Computed values

* rhombohedral Li₈NpO₆ (R3̄, No. 148): r2SCAN magnetisation 0.24 T
* trigonal Cl₆HgPuTl (P3̄1c, No. 163): r²SCAN+U magnetisation 0.20 T
* rhombohedral Co₄GaGeMn₂ (R3̄m, No. 166): r2SCAN magnetisation 1.18 T, spin polarisation at Fermi level 56 %
* rhombohedral O₈Pu₃Y (R3̄m, No. 166): r²SCAN+U magnetisation 0.83 T, spin polarisation at Fermi level 100 %